Simulation summary

Formula, Symmetry, Case, Theory, Remark, Result
N2H4* + F* → NH2NH* + HF* step on the (100) surface of TiN with mixed N/Ti termination, -, -, harmonic transition-state theory on r²SCAN+rVV10//rev-vdW-DF2, "the same calculation in rev-vdW-DF2 missed its lab check on barriers; freeing the products takes more than this barrier; only an estimate, as no saddle converged; a reactant or product has no intact minimum", "common logarithm of the rate constant of the forward reaction in s⁻¹ per site, at 200 °C and unit coverages 0.8; common logarithm of the rate constant of the forward reaction in s⁻¹ per site, at 300 °C and unit coverages 3.0; common logarithm of the rate constant of the forward reaction in s⁻¹ per site, at 400 °C and unit coverages 4.5"
one Cd atom on free-standing graphene with a 21.8° tilt boundary of pentagons and heptagons, -, "where it lands, in a periodic sheet of 96 atoms", r²SCAN+rVV10, -, work function on the side with the atom 4.49 eV
rhombohedral ZnInGaO4, #160, Li atom occupying a Ga lattice site, HSE06 hybrid DFT, -, "d_min(Li–O), q = +2 1.71 angstrom; off-center displacement of Li (charge state +2) 0.74 angstrom; d_min(Li–O), q = +1 1.85 angstrom; off-center displacement of Li (charge state +1) 0.29 angstrom; d_min(Li–O), q = 0 1.86 angstrom; off-center displacement of Li (charge state 0) 0.24 angstrom"
"wz-AlN:Zn,Si with 16.7% Zn and 16.7% Si as percentages of all cation sites", -, "(0001) film at 0% biaxial strain, one quasi-random Al32Zn8Si8N48 cell", DFT-LDA, not checked against measurements, v_L along c at constant D 10.19 km/s
orthorhombic HfO2, #29, "C atom occupying an O lattice site, in its lowest form at each charge", r2SCAN meta-GGA, not checked against measurements, "defect relaxation volume in charge state -2 at E_F = E_VBM 8.4 Å^3; ΔV_rel (q = -2, E_F = E_C) 4.8 Å^3; ∂E^f/∂ε_biax, (001) plane, tensile ε > 0, q = -2, E_F = VBM -123 meV/%; slope of defect formation energy vs. tensile strain, uniaxial stress along [100], charge -2, Fermi level at the valence band edge 7 meV/%"
gas-phase reaction ZnMe(vinyl) → ZnMe + vinyl, -, -, a collision-limit estimate on r²SCAN-D4//PBE0-D3(BJ), not checked against measurements, upper bound on log10(k∞/s⁻¹) at 200 °C -16.8; upper bound on log10(k∞/s⁻¹) at 300 °C -10.7; upper bound on log10(k∞/s⁻¹) at 400 °C -6.4
amorphous In-Ga-Zn-O (In:Ga:Zn = 1:2:1), -, "Zn atom (bonded to 4 O; 2.35 Å from the defect) at interstitial H (charge +1; as a hydroxyl; nearest metals Zn at 2.4 Å, Ga at 2.4 Å, In at 2.4 Å, Ga at 2.8 Å and In at 2.8 Å)", r2SCAN meta-GGA, "not checked against measurements; a learned potential made the glass; without the cell's charged background, about 0.2 eV higher per unit of positive charge; with the core hole its sign may differ", "initial-state Zn 1s core-level binding energy shift relative to the Zn average in the defect-free film 0.03 eV; ΔE_B(Zn 1s, initial state) with respect to the same site in the defect-free cell 0.03 eV"
tetragonal (P42/nmc) Hf0.5Zr0.5O2 with Sc on 6.25% of the cation sites and compensating vacancies on 1.56% of the O sites, -, "stress-free, one quasi-random Hf15Zr15Sc2O63 cell", HSE06 hybrid DFT, not checked against measurements, minimum pseudocubic lattice parameter 5.070 angstrom; middle pseudocubic lattice parameter 5.070 angstrom; longest edge of the pseudocubic cell 5.174 angstrom